Computed values

MoRuV [P4/nmm], (1 0 0) slab, thickness t = 4.5 Å by r2SCAN meta-GGA (remark: doubtful) -> surface energy 3.17 J/m2
barium zinc oxysulfide [Pca2_1], (1 0 0) slab, thickness t = 12.5 Å by HSE06 hybrid DFT -> surface energy 0.35 J/m2
ordered Cs0.2Rb0.8F [C2/m], (0 1 0) slab, thickness t = 6.0 Å by HSE06 hybrid DFT -> surface energy 0.34 J/m2
Ag2Pt [P2/m], (1 0 0) slab, thickness t = 13.9 Å by r²SCAN+SOC -> surface energy 1.08 J/m2
Ni7Pd [R-3m], (11-20) slab, thickness t = 6.3 Å by DFT (PBEsol) -> surface energy 2.40 J/m2
BaCuSn [C2/m], (1 1 0) slab, thickness t = 16.6 Å by DFT-LDA (remark: doubtful: it includes the strain energy of another functional's geometry) -> surface energy 0.90 J/m2
OSc6Sn2 [Fm-3m], (1 1 1) slab, thickness t = 5.1 Å by HSE06 hybrid DFT (remark: doubtful: it includes the strain energy of another functional's geometry) -> surface energy 1.10 J/m2
Mo4Ta2TiW2 [C2/m], (1 0 0) slab, thickness t = 19.2 Å by DFT (PBEsol) -> surface energy 3.43 J/m2